Computed values

## BaAg [Pnma], crystal structure from r²SCAN, cell edges b, c, a in order of increasing length
HSE06 + Boltzmann transport with a constant mean free path results
remark: not checked against measurements
relative resistivity change in a transverse magnetic field (orbital effect, averaged over three axes, B times mean free path of 100 T nm): 2.5 %
relative resistivity change in a transverse magnetic field (orbital effect, averaged over three axes, B times mean free path of 1000 T nm): 80 %
longitudinal orbital MR ratio [ρ(B) − ρ(0)]/ρ(0) at Bℓ = 100 T nm, three-axis mean: 1.5 %
longitudinal orbital MR ratio [ρ(B) − ρ(0)]/ρ(0) at Bℓ = 1000 T nm, three-axis mean: 31 %

## HgCd2 [I4/mmm], r2SCAN structure
HSE06 + Boltzmann transport with a constant mean free path results
remark: not checked against measurements
relative resistivity change in a transverse magnetic field (orbital effect, averaged over three axes, B times mean free path of 100 T nm): 2.3 %
relative resistivity change in a transverse magnetic field (orbital effect, averaged over three axes, B times mean free path of 1000 T nm): 46 %
longitudinal orbital MR ratio [ρ(B) − ρ(0)]/ρ(0) at Bℓ = 100 T nm, three-axis mean: 1.7 %
longitudinal orbital MR ratio [ρ(B) − ρ(0)]/ρ(0) at Bℓ = 1000 T nm, three-axis mean: 24 %

## HfOs2 [P63/mmc], r2SCAN structure
LAK + Boltzmann transport with a constant mean free path results
remark: not checked against measurements
relative resistivity change in a transverse magnetic field (orbital effect, averaged over three axes, B times mean free path of 100 T nm): 2.3 %
relative resistivity change in a transverse magnetic field (orbital effect, averaged over three axes, B times mean free path of 1000 T nm): 67 %
longitudinal orbital MR ratio [ρ(B) − ρ(0)]/ρ(0) at Bℓ = 100 T nm, three-axis mean: 1.1 %
longitudinal orbital MR ratio [ρ(B) − ρ(0)]/ρ(0) at Bℓ = 1000 T nm, three-axis mean: 25 %

## niobium tin carbide MAX phase [P63/mmc], relaxed using the r2SCAN functional
PBEsol + Boltzmann transport with a constant mean free path results
remark: not checked against measurements
relative resistivity change in a transverse magnetic field (orbital effect, averaged over three axes, B times mean free path of 100 T nm): 0.71 %
relative resistivity change in a transverse magnetic field (orbital effect, averaged over three axes, B times mean free path of 1000 T nm): 24 %
longitudinal orbital MR ratio [ρ(B) − ρ(0)]/ρ(0) at Bℓ = 100 T nm, three-axis mean: 0.24 %
longitudinal orbital MR ratio [ρ(B) − ρ(0)]/ρ(0) at Bℓ = 1000 T nm, three-axis mean: 7.2 %

## Pt2Si [I4/mmm], r2SCAN structure
PBEsol + Boltzmann transport with a constant mean free path results
remark: not checked against measurements
relative resistivity change in a transverse magnetic field (orbital effect, averaged over three axes, B times mean free path of 100 T nm): 0.83 %
relative resistivity change in a transverse magnetic field (orbital effect, averaged over three axes, B times mean free path of 1000 T nm): 22 %
longitudinal orbital MR ratio [ρ(B) − ρ(0)]/ρ(0) at Bℓ = 100 T nm, three-axis mean: 0.28 %
longitudinal orbital MR ratio [ρ(B) − ρ(0)]/ρ(0) at Bℓ = 1000 T nm, three-axis mean: 10 %

## LaNi5P3 [Cmcm], r²SCAN meta-GGA geometry, axes labelled b, c, a from longest to shortest
PBEsol + Boltzmann transport with a constant mean free path results
remark: not checked against measurements
relative resistivity change in a transverse magnetic field (orbital effect, averaged over three axes, B times mean free path of 100 T nm): 2.5 %
relative resistivity change in a transverse magnetic field (orbital effect, averaged over three axes, B times mean free path of 1000 T nm): 46 %
longitudinal orbital MR ratio [ρ(B) − ρ(0)]/ρ(0) at Bℓ = 100 T nm, three-axis mean: 0.96 %
longitudinal orbital MR ratio [ρ(B) − ρ(0)]/ρ(0) at Bℓ = 1000 T nm, three-axis mean: 14 %

## Nb2Se [C2/m], crystal structure from r²SCAN, cell edges b, c, a in order of increasing length
PBEsol + Boltzmann transport with a constant mean free path results
remark: not checked against measurements
relative resistivity change in a transverse magnetic field (orbital effect, averaged over three axes, B times mean free path of 100 T nm): 3.9 %
relative resistivity change in a transverse magnetic field (orbital effect, averaged over three axes, B times mean free path of 1000 T nm): 94 %
longitudinal orbital MR ratio [ρ(B) − ρ(0)]/ρ(0) at Bℓ = 100 T nm, three-axis mean: 1.8 %
longitudinal orbital MR ratio [ρ(B) − ρ(0)]/ρ(0) at Bℓ = 1000 T nm, three-axis mean: 39 %

## NaSnS2 [R-3m], relaxed using the r2SCAN functional
PBEsol + Boltzmann transport with a constant mean free path results
remark: not checked against measurements; the lattice has imaginary phonons at 295 K in one or more functionals
relative resistivity change in a transverse magnetic field (orbital effect, averaged over three axes, B times mean free path of 100 T nm): 0.29 %
relative resistivity change in a transverse magnetic field (orbital effect, averaged over three axes, B times mean free path of 1000 T nm): 18 %
longitudinal orbital MR ratio [ρ(B) − ρ(0)]/ρ(0) at Bℓ = 100 T nm, three-axis mean: 0.22 %
longitudinal orbital MR ratio [ρ(B) − ρ(0)]/ρ(0) at Bℓ = 1000 T nm, three-axis mean: 11 %

## ditantalum silicide [I4/mcm], relaxed using the r2SCAN functional
r²SCAN + spin-orbit coupling + Boltzmann transport with a constant mean free path results
remark: not checked against measurements
relative resistivity change in a transverse magnetic field (orbital effect, averaged over three axes, B times mean free path of 100 T nm): 1.4 %
relative resistivity change in a transverse magnetic field (orbital effect, averaged over three axes, B times mean free path of 1000 T nm): 52 %
longitudinal orbital MR ratio [ρ(B) − ρ(0)]/ρ(0) at Bℓ = 100 T nm, three-axis mean: 0.77 %
longitudinal orbital MR ratio [ρ(B) − ρ(0)]/ρ(0) at Bℓ = 1000 T nm, three-axis mean: 15 %

## Sc4Ru7Ge6 [Im-3m], relaxed using the r2SCAN functional
r²SCAN + Boltzmann transport with a constant mean free path results
remark: not checked against measurements
relative resistivity change in a transverse magnetic field (orbital effect, averaged over three axes, B times mean free path of 100 T nm): 4.3 %
relative resistivity change in a transverse magnetic field (orbital effect, averaged over three axes, B times mean free path of 1000 T nm): 88 %
longitudinal orbital MR ratio [ρ(B) − ρ(0)]/ρ(0) at Bℓ = 100 T nm, three-axis mean: 2.4 %
longitudinal orbital MR ratio [ρ(B) − ρ(0)]/ρ(0) at Bℓ = 1000 T nm, three-axis mean: 25 %

## CsCl-type LiPd [Pm-3m], r2SCAN structure
HSE06 + Boltzmann transport with a constant mean free path results
remark: not checked against measurements
relative resistivity change in a transverse magnetic field (orbital effect, averaged over three axes, B times mean free path of 100 T nm): 0.032 %
relative resistivity change in a transverse magnetic field (orbital effect, averaged over three axes, B times mean free path of 1000 T nm): 1.4 %
longitudinal orbital MR ratio [ρ(B) − ρ(0)]/ρ(0) at Bℓ = 100 T nm, three-axis mean: 0.008 %
longitudinal orbital MR ratio [ρ(B) − ρ(0)]/ρ(0) at Bℓ = 1000 T nm, three-axis mean: 0.47 %

## zirconium monochloride [R-3m], relaxed using the r2SCAN functional
r²SCAN + Boltzmann transport with a constant mean free path results
remark: not checked against measurements; without dispersion, so weakly bound layers or chains may lie too far apart; the lattice has imaginary phonons at 295 K in one or more functionals
relative resistivity change in a transverse magnetic field (orbital effect, averaged over three axes, B times mean free path of 100 T nm): 1.4 %
relative resistivity change in a transverse magnetic field (orbital effect, averaged over three axes, B times mean free path of 1000 T nm): 74 %
longitudinal orbital MR ratio [ρ(B) − ρ(0)]/ρ(0) at Bℓ = 100 T nm, three-axis mean: 0.31 %
longitudinal orbital MR ratio [ρ(B) − ρ(0)]/ρ(0) at Bℓ = 1000 T nm, three-axis mean: 2.3 %

## SrAu2Ge2 [I4/mmm], relaxed using the r2SCAN functional
r²SCAN + spin-orbit coupling + Boltzmann transport with a constant mean free path results
remark: not checked against measurements
relative resistivity change in a transverse magnetic field (orbital effect, averaged over three axes, B times mean free path of 100 T nm): 0.94 %
relative resistivity change in a transverse magnetic field (orbital effect, averaged over three axes, B times mean free path of 1000 T nm): 26 %
longitudinal orbital MR ratio [ρ(B) − ρ(0)]/ρ(0) at Bℓ = 100 T nm, three-axis mean: 0.20 %
longitudinal orbital MR ratio [ρ(B) − ρ(0)]/ρ(0) at Bℓ = 1000 T nm, three-axis mean: 7.1 %

## MgZn2-type CaCd2, relaxed using the r2SCAN functional
PBEsol + Boltzmann transport with a constant mean free path results
remark: not checked against measurements
relative resistivity change in a transverse magnetic field (orbital effect, averaged over three axes, B times mean free path of 100 T nm): 4.8 %
relative resistivity change in a transverse magnetic field (orbital effect, averaged over three axes, B times mean free path of 1000 T nm): 82 %
longitudinal orbital MR ratio [ρ(B) − ρ(0)]/ρ(0) at Bℓ = 100 T nm, three-axis mean: 1.9 %
longitudinal orbital MR ratio [ρ(B) − ρ(0)]/ρ(0) at Bℓ = 1000 T nm, three-axis mean: 23 %

## CuPtAsS2 [Cmc21], r²SCAN meta-GGA geometry, axes labelled b, c, a from longest to shortest
r²SCAN + spin-orbit coupling + Boltzmann transport with a constant mean free path results
remark: not checked against measurements; its Fermi surface is small, so slight doping could change this greatly; it has a gap, or nearly one, in some functional, so may be no metal
relative resistivity change in a transverse magnetic field (orbital effect, averaged over three axes, B times mean free path of 100 T nm): 3.2 %
relative resistivity change in a transverse magnetic field (orbital effect, averaged over three axes, B times mean free path of 1000 T nm): 220 %
longitudinal orbital MR ratio [ρ(B) − ρ(0)]/ρ(0) at Bℓ = 100 T nm, three-axis mean: 0.072 %
longitudinal orbital MR ratio [ρ(B) − ρ(0)]/ρ(0) at Bℓ = 1000 T nm, three-axis mean: 0.91 %

## BaGaGe [P63/mmc], relaxed using the r2SCAN functional
HSE06 + Boltzmann transport with a constant mean free path results
remark: not checked against measurements
relative resistivity change in a transverse magnetic field (orbital effect, averaged over three axes, B times mean free path of 100 T nm): 0.83 %
relative resistivity change in a transverse magnetic field (orbital effect, averaged over three axes, B times mean free path of 1000 T nm): 34 %
longitudinal orbital MR ratio [ρ(B) − ρ(0)]/ρ(0) at Bℓ = 100 T nm, three-axis mean: 0.16 %
longitudinal orbital MR ratio [ρ(B) − ρ(0)]/ρ(0) at Bℓ = 1000 T nm, three-axis mean: 6.7 %

## L12 TaRh3, relaxed using the r2SCAN functional
LAK + Boltzmann transport with a constant mean free path results
remark: not checked against measurements
relative resistivity change in a transverse magnetic field (orbital effect, averaged over three axes, B times mean free path of 100 T nm): 0.32 %
relative resistivity change in a transverse magnetic field (orbital effect, averaged over three axes, B times mean free path of 1000 T nm): 20 %
longitudinal orbital MR ratio [ρ(B) − ρ(0)]/ρ(0) at Bℓ = 100 T nm, three-axis mean: 0.063 %
longitudinal orbital MR ratio [ρ(B) − ρ(0)]/ρ(0) at Bℓ = 1000 T nm, three-axis mean: 1.1 %

## LiMgAuSn [F-43m], relaxed using the r2SCAN functional
HSE06 + Boltzmann transport with a constant mean free path results
remark: not checked against measurements; the lattice has imaginary phonons at 295 K in one or more functionals
relative resistivity change in a transverse magnetic field (orbital effect, averaged over three axes, B times mean free path of 100 T nm): 2.1 %
relative resistivity change in a transverse magnetic field (orbital effect, averaged over three axes, B times mean free path of 1000 T nm): 68 %
longitudinal orbital MR ratio [ρ(B) − ρ(0)]/ρ(0) at Bℓ = 100 T nm, three-axis mean: 1.8 %
longitudinal orbital MR ratio [ρ(B) − ρ(0)]/ρ(0) at Bℓ = 1000 T nm, three-axis mean: 26 %

## Co2Al9 [P21/c], r2SCAN structure, axes a < b < c
r²SCAN + Boltzmann transport with a constant mean free path results
remark: not checked against measurements
relative resistivity change in a transverse magnetic field (orbital effect, averaged over three axes, B times mean free path of 100 T nm): 3.2 %
relative resistivity change in a transverse magnetic field (orbital effect, averaged over three axes, B times mean free path of 1000 T nm): 67 %
longitudinal orbital MR ratio [ρ(B) − ρ(0)]/ρ(0) at Bℓ = 100 T nm, three-axis mean: 1.7 %
longitudinal orbital MR ratio [ρ(B) − ρ(0)]/ρ(0) at Bℓ = 1000 T nm, three-axis mean: 31 %

## KSn2 [P63/mmc], relaxed using the r2SCAN functional
PBEsol + Boltzmann transport with a constant mean free path results
remark: not checked against measurements
relative resistivity change in a transverse magnetic field (orbital effect, averaged over three axes, B times mean free path of 100 T nm): 2.2 %
relative resistivity change in a transverse magnetic field (orbital effect, averaged over three axes, B times mean free path of 1000 T nm): 51 %
longitudinal orbital MR ratio [ρ(B) − ρ(0)]/ρ(0) at Bℓ = 100 T nm, three-axis mean: 0.94 %
longitudinal orbital MR ratio [ρ(B) − ρ(0)]/ρ(0) at Bℓ = 1000 T nm, three-axis mean: 17 %

## CoPtO2 [R-3m], r2SCAN structure
r²SCAN + spin-orbit coupling + Boltzmann transport with a constant mean free path results
remark: not checked against measurements
relative resistivity change in a transverse magnetic field (orbital effect, averaged over three axes, B times mean free path of 100 T nm): 0.23 %
relative resistivity change in a transverse magnetic field (orbital effect, averaged over three axes, B times mean free path of 1000 T nm): 14 %
longitudinal orbital MR ratio [ρ(B) − ρ(0)]/ρ(0) at Bℓ = 100 T nm, three-axis mean: 0.055 %
longitudinal orbital MR ratio [ρ(B) − ρ(0)]/ρ(0) at Bℓ = 1000 T nm, three-axis mean: 1.0 %

## LaZnGa [P63/mmc], r2SCAN structure
r²SCAN + Boltzmann transport with a constant mean free path results
remark: not checked against measurements
relative resistivity change in a transverse magnetic field (orbital effect, averaged over three axes, B times mean free path of 100 T nm): 2.0 %
relative resistivity change in a transverse magnetic field (orbital effect, averaged over three axes, B times mean free path of 1000 T nm): 63 %
longitudinal orbital MR ratio [ρ(B) − ρ(0)]/ρ(0) at Bℓ = 100 T nm, three-axis mean: 0.68 %
longitudinal orbital MR ratio [ρ(B) − ρ(0)]/ρ(0) at Bℓ = 1000 T nm, three-axis mean: 12 %

## LaRhSi3 [I4mm], relaxed using the r2SCAN functional
HSE06 + Boltzmann transport with a constant mean free path results
remark: not checked against measurements
relative resistivity change in a transverse magnetic field (orbital effect, averaged over three axes, B times mean free path of 100 T nm): 0.78 %
relative resistivity change in a transverse magnetic field (orbital effect, averaged over three axes, B times mean free path of 1000 T nm): 31 %
longitudinal orbital MR ratio [ρ(B) − ρ(0)]/ρ(0) at Bℓ = 100 T nm, three-axis mean: 0.34 %
longitudinal orbital MR ratio [ρ(B) − ρ(0)]/ρ(0) at Bℓ = 1000 T nm, three-axis mean: 11 %

## niobium triselenide [P21/m], r²SCAN geometry, b < a < c setting
LAK + Boltzmann transport with a constant mean free path results
remark: not checked against measurements; without dispersion, so weakly bound layers or chains may lie too far apart
relative resistivity change in a transverse magnetic field (orbital effect, averaged over three axes, B times mean free path of 100 T nm): 2.9 %
relative resistivity change in a transverse magnetic field (orbital effect, averaged over three axes, B times mean free path of 1000 T nm): 170 %
longitudinal orbital MR ratio [ρ(B) − ρ(0)]/ρ(0) at Bℓ = 100 T nm, three-axis mean: 1.1 %
longitudinal orbital MR ratio [ρ(B) − ρ(0)]/ρ(0) at Bℓ = 1000 T nm, three-axis mean: 26 %

## AuCu3-type LaPb3, relaxed using the r2SCAN functional
PBEsol + Boltzmann transport with a constant mean free path results
remark: not checked against measurements
relative resistivity change in a transverse magnetic field (orbital effect, averaged over three axes, B times mean free path of 100 T nm): 2.9 %
relative resistivity change in a transverse magnetic field (orbital effect, averaged over three axes, B times mean free path of 1000 T nm): 53 %
longitudinal orbital MR ratio [ρ(B) − ρ(0)]/ρ(0) at Bℓ = 100 T nm, three-axis mean: 2.1 %
longitudinal orbital MR ratio [ρ(B) − ρ(0)]/ρ(0) at Bℓ = 1000 T nm, three-axis mean: 37 %

## Pt2Al [Pmma], crystal structure from r²SCAN, cell edges b, c, a in order of increasing length
LAK + Boltzmann transport with a constant mean free path results
remark: not checked against measurements
relative resistivity change in a transverse magnetic field (orbital effect, averaged over three axes, B times mean free path of 100 T nm): 3.1 %
relative resistivity change in a transverse magnetic field (orbital effect, averaged over three axes, B times mean free path of 1000 T nm): 92 %
longitudinal orbital MR ratio [ρ(B) − ρ(0)]/ρ(0) at Bℓ = 100 T nm, three-axis mean: 1.0 %
longitudinal orbital MR ratio [ρ(B) − ρ(0)]/ρ(0) at Bℓ = 1000 T nm, three-axis mean: 15 %

## BaZnSi [P63/mmc], relaxed using the r2SCAN functional
PBEsol + Boltzmann transport with a constant mean free path results
remark: not checked against measurements
relative resistivity change in a transverse magnetic field (orbital effect, averaged over three axes, B times mean free path of 100 T nm): 1.2 %
relative resistivity change in a transverse magnetic field (orbital effect, averaged over three axes, B times mean free path of 1000 T nm): 52 %
longitudinal orbital MR ratio [ρ(B) − ρ(0)]/ρ(0) at Bℓ = 100 T nm, three-axis mean: 0.15 %
longitudinal orbital MR ratio [ρ(B) − ρ(0)]/ρ(0) at Bℓ = 1000 T nm, three-axis mean: 4.8 %

## B2 RhGa [Pm-3m], r2SCAN structure
PBEsol + Boltzmann transport with a constant mean free path results
remark: not checked against measurements
relative resistivity change in a transverse magnetic field (orbital effect, averaged over three axes, B times mean free path of 100 T nm): 0.47 %
relative resistivity change in a transverse magnetic field (orbital effect, averaged over three axes, B times mean free path of 1000 T nm): 22 %
longitudinal orbital MR ratio [ρ(B) − ρ(0)]/ρ(0) at Bℓ = 100 T nm, three-axis mean: 0.049 %
longitudinal orbital MR ratio [ρ(B) − ρ(0)]/ρ(0) at Bℓ = 1000 T nm, three-axis mean: 1.2 %

## Hf3Ni4Ge4 [Immm], relaxed using the r2SCAN functional, a the shortest axis and c the longest
PBEsol + Boltzmann transport with a constant mean free path results
remark: not checked against measurements
relative resistivity change in a transverse magnetic field (orbital effect, averaged over three axes, B times mean free path of 100 T nm): 2.1 %
relative resistivity change in a transverse magnetic field (orbital effect, averaged over three axes, B times mean free path of 1000 T nm): 70 %
longitudinal orbital MR ratio [ρ(B) − ρ(0)]/ρ(0) at Bℓ = 100 T nm, three-axis mean: 0.61 %
longitudinal orbital MR ratio [ρ(B) − ρ(0)]/ρ(0) at Bℓ = 1000 T nm, three-axis mean: 11 %

## D022 Al3Hf, relaxed using the r2SCAN functional
HSE06 + Boltzmann transport with a constant mean free path results
remark: not checked against measurements
relative resistivity change in a transverse magnetic field (orbital effect, averaged over three axes, B times mean free path of 100 T nm): 0.56 %
relative resistivity change in a transverse magnetic field (orbital effect, averaged over three axes, B times mean free path of 1000 T nm): 24 %
longitudinal orbital MR ratio [ρ(B) − ρ(0)]/ρ(0) at Bℓ = 100 T nm, three-axis mean: 0.23 %
longitudinal orbital MR ratio [ρ(B) − ρ(0)]/ρ(0) at Bℓ = 1000 T nm, three-axis mean: 9.0 %

## Sc5Pd4Si6 [Immm], relaxed using the r2SCAN functional, a the shortest axis and c the longest
LAK + Boltzmann transport with a constant mean free path results
remark: not checked against measurements
relative resistivity change in a transverse magnetic field (orbital effect, averaged over three axes, B times mean free path of 100 T nm): 3.8 %
relative resistivity change in a transverse magnetic field (orbital effect, averaged over three axes, B times mean free path of 1000 T nm): 85 %
longitudinal orbital MR ratio [ρ(B) − ρ(0)]/ρ(0) at Bℓ = 100 T nm, three-axis mean: 1.9 %
longitudinal orbital MR ratio [ρ(B) − ρ(0)]/ρ(0) at Bℓ = 1000 T nm, three-axis mean: 33 %

## TaBe12 [I4/mmm], relaxed using the r2SCAN functional
r²SCAN + spin-orbit coupling + Boltzmann transport with a constant mean free path results
remark: not checked against measurements
relative resistivity change in a transverse magnetic field (orbital effect, averaged over three axes, B times mean free path of 100 T nm): 2.0 %
relative resistivity change in a transverse magnetic field (orbital effect, averaged over three axes, B times mean free path of 1000 T nm): 45 %
longitudinal orbital MR ratio [ρ(B) − ρ(0)]/ρ(0) at Bℓ = 100 T nm, three-axis mean: 0.85 %
longitudinal orbital MR ratio [ρ(B) − ρ(0)]/ρ(0) at Bℓ = 1000 T nm, three-axis mean: 25 %